Simulation summary

Calculations on W in Im-3m (in shear on (112) along [-1-11], other stresses relaxed) with r²SCAN yield a true stress in shear at 1.4% strain of 2.41 GPa, a true stress in shear at 3.5% strain of 5.83 GPa, a true stress in shear at 7% strain of 11.0 GPa, a true stress in shear at 10.5% strain of 15.1 GPa, a true stress in shear at 14% strain of 18.0 GPa and a true stress in shear at 17.5% strain of 19.0 GPa.

Calculations on the intrinsic-type stacking fault on the (111) plane of AlSb in F-43m (with 2×10²⁰ free holes per cm³) with LDA on r²SCAN geometries (remark: not checked against measurements) yield a fault energy per unit area of 22.2 mJ/m².